First-principles data

Au₂Ho₅Sb in I4/mcm, no. 140 by r2SCAN meta-GGA → states at the Fermi level per eV per atom of its element (Ho 5d) 0.87, states at the Fermi level per eV per atom of its element (Au 5d) 0.073, states at the Fermi level per eV per atom of its element (Sb 5s) 0.016, states at the Fermi level per eV per atom of its element (Sb 5p) 0.16
AgNi2S3 in P-3m1 by r2SCAN meta-GGA → volume 16.3 Å³/atom
AuBa₂O₆Sc in R3̄m, no. 166 by r2SCAN meta-GGA → energy above hull 21 meV/atom, cohesive energy 5.15 eV/atom, density 7.04 g/cm³, formation energy with spin-orbit coupling -2.315 eV/atom
C₆CrCsMnN₆ in F4̄3m, no. 216 by r2SCAN meta-GGA → other spins edge below the valence band top 1.72 eV, other spins edge above the conduction band bottom 1.71 eV
Ba₂BiHgP in P2₁/m, no. 11 by r2SCAN+rVV10 → formation energy -0.98 eV/atom
BiDyK₂Te₄ in P2/m, no. 10 by r2SCAN+rVV10 → volume 35.6 Å³/atom
Ga₄MgSn in P1̄, no. 2 by r2SCAN meta-GGA → electrons per atom (filled shells, Ga 4s) 1.2, band centre from the Fermi level (filled shells, Ga 4s) -6.15 eV, electrons per atom (filled shells, Ga 4p) 2.2, band centre from the Fermi level (filled shells, Ga 4p) -3.69 eV, electrons per atom (filled shells, Sn 5s) 1.5, band centre from the Fermi level (filled shells, Sn 5s) -6.71 eV
La2C2Se in C2/c by r2SCAN meta-GGA → colour CIELAB (L*) 66, colour CIELAB (a*) 19, colour CIELAB (b*) 34, colour CIELAB (C*) 39